{"formula": "orthorhombic B4Ga2Os9W5", "sg": "Cmmm", "xc": "r2SCAN meta-GGA", "E_form [eV atom⁻¹]": -0.11}
{"formula": "orthorhombic Fe4NaS4", "sg": "Cmmm", "xc": "r²SCAN+rVV10", "crystallographic density Dx [g/cc]": 3.54, "energy above the lowest-energy combination of other phases [meV per atom]": 35, "cohesive energy (E_coh) [eV atom⁻¹]": 4.30}
{"formula": "rhombohedral K3LaTe6", "sg": "R-3c", "xc": "r²SCAN+rVV10", "volume [A^3/atom]": 39.1}
{"formula": "trigonal Br6In2Zr", "sg": "P-31c", "case": "spin polarization neglected", "xc": "r²SCAN+rVV10", "crystallographic density Dx [g/cc]": 4.17, "cohesive energy (E_coh) [eV atom⁻¹]": 3.43}
{"formula": "Bi2TeS2", "sg": "R3m", "xc": "r²SCAN+D4", "magnetization M [μB per atom]": 0.00}
{"formula": "tetragonal Ge3LaRh", "sg": "I4mm", "xc": "r2SCAN meta-GGA", "magnetization M [μB per atom]": 0.00}
{"formula": "monoclinic BBrMg2N2", "sg": "C2/m", "xc": "r2SCAN meta-GGA", "volume [A^3/atom]": 17.4}
{"formula": "CsYS2", "sg": "R-3m", "xc": "r2SCAN meta-GGA", "r2SCAN-calculated ε_inf": 4.61}